Simulation summary

PBEsol ΔSCF on r2SCAN+rVV10 geometries predicts that a surface Ti atom (bonded to 5 N, and to N of the adsorbate; level with the adsorbate-free surface's top heavy atom; one of 3 alike) beside intact adsorbed ZrCp(NMe2)3 on bare TiN(100) surface (adsorbed at a surface density of 0.86 × 10¹⁴ per cm²) (remark: its lab check passed, but had no case like this) has a Ti 2p3/2 BE shift from the substrate signal of 0.15 eV.
PBEsol ΔSCF on r2SCAN+rVV10 geometries gives a surface Ti atom (bonded to 8 Si, and to N of the adsorbate; 0.1 Å below the adsorbate-free surface's top heavy atom) beside adsorbed atomic N on bare C54-TiSi2(001) (coverage 0.64 per nm²) (remark: its lab check passed, but had no case like this; the thin slab distorts; the surface is metastable, as it has a lower form) a Ti 2p3/2 BE shift from the substrate signal of 0.50 eV.